Simulation summary

Crystal & System & Functional & Remark & Result \\
\hline
amorphous oxide with a metal composition of In:Ga:Zn = 3:2:1 & O atom (neighbours Ga at 1.84 Å (which has 4 O), Zn at 1.96 Å (4 O), In at 2.04 Å (4 O); 2.72 Å from the defect) at an O vacancy (charge +2; the missing O was bonded to 2 In and 1 Zn; nearest metals In at 2.3 Å, In at 2.6 Å, Zn at 2.8 Å, Ga at 2.9 Å and Ga at 3.4 Å), broadening width 1 eV, energies corrected to reproduce the experimental peak in ZnO & r2SCAN with half a core hole & such values missed their lab check; a learned potential made the glass & O K-edge absorption onset at a cross section of 0.25 Mb 531.55 eV; normalized first moment of the O K-edge XAS spectrum over 528–548 eV 538.99 eV; energy of the 1st of 3 peaks in the oxygen K-edge X-ray absorption spectrum 535.1 eV; energy of the 2nd of 3 peaks in the O K-edge XANES 538.0 eV; energy position of peak 3 of 3 in the O K-edge absorption spectrum 546.7 eV \\
amorphous InGaZnO$_4$ with a low mass density of 5.24 g cm⁻³ & O atom (neighbours Ga at 1.85 Å (which has 4 O), Zn at 1.93 Å (4 O), In at 2.17 Å (6 O); 3.27 Å from the defect) at an O vacancy (charge 0; the missing O was bonded to 1 Ga and 2 Zn; nearest metals Ga at 1.6 Å, Zn at 1.7 Å, Zn at 2.1 Å, Zn at 2.9 Å and Ga at 3.0 Å), broadening width 1 eV, energies corrected to reproduce the experimental peak in ZnO & r2SCAN with a full core hole & such values missed their lab check; a learned potential made the glass; includes a lasting rearrangement of the glass & O K-edge absorption onset at a cross section of 0.25 Mb 531.86 eV; normalized first moment of the O K-edge XAS spectrum over 528–548 eV 538.49 eV; energy of the 1st of 3 peaks in the oxygen K-edge X-ray absorption spectrum 537.4 eV; energy of the 2nd of 3 peaks in the O K-edge XANES 543.7 eV; energy position of peak 3 of 3 in the O K-edge absorption spectrum 545.8 eV \\
amorphous In-Ga mixed oxide with a molar In-to-Ga ratio of 1:2 & O atom (neighbours Ga at 1.86 Å (which has 4 O), Ga at 1.87 Å (4 O), In at 2.29 Å (5 O)), no defects, quench #5, broadening = 1 eV, energy calibrated to expt. ZnO peak & r2SCAN with half a core hole & such values missed their lab check; a learned potential made the glass & O K-edge absorption onset at a cross section of 0.25 Mb 532.03 eV; normalized first moment of the O K-edge XAS spectrum over 528–548 eV 538.88 eV; energy of the 1st of 3 peaks in the oxygen K-edge X-ray absorption spectrum 533.7 eV; energy of the 2nd of 3 peaks in the O K-edge XANES 537.0 eV; energy position of peak 3 of 3 in the O K-edge absorption spectrum 540.0 eV \\
amorphous In-Zn oxide (In:Zn = 1:3) & O atom (neighbours Zn at 1.91 Å (which has 4 O), Zn at 1.91 Å (4 O), In at 2.05 Å (6 O)), defect-free, quenched sample 6, 1 eV broadening, energy scale calibrated to ZnO's measured peak & LAK with a full core hole on r2SCAN geometries & such values missed their lab check; a learned potential made the glass & O K-edge absorption onset at a cross section of 0.25 Mb 531.33 eV; normalized first moment of the O K-edge XAS spectrum over 528–548 eV 538.42 eV; energy of the 1st of 2 peaks in the oxygen K-edge X-ray absorption spectrum 532.9 eV; energy of the 2nd of 2 peaks in the O K-edge XANES 536.6 eV \\